First-principles data

formula, space group, functional, shear modulus G [GPa], modulus of elasticity [GPa]
BiGaRh2, "P6_3/mmc, #194", r2SCAN, 52, 141
La2PbPd2, "P4/mbm, #127", r2SCAN+rVV10, 29, 79
CdUO4, R-3m, r2SCAN, 50, 136
ILi2O7V, "P-1, #2", r2SCAN+U, 29, 77
CoGeTh, "Pnma, #62", r2SCAN, 58, 144
Li2Rh3B2, Pbam, PBE, 80, 206
FKNb4O5, "P4/mmm, #123", PBE, 87, 217
L21 Cu2GaSc, -, PBE, 38.2, 102
Th2CoNi, Amm2, r2SCAN, 21, 58
Mn3SiTi2, "P6_3/mmc, #194", r2SCAN, 101, 233
F4O2Tl2W, "C2, #5", r2SCAN+rVV10, 12, 34
MgS3ScTl, "P2/m, #10", r2SCAN+rVV10, 36.9, 92.7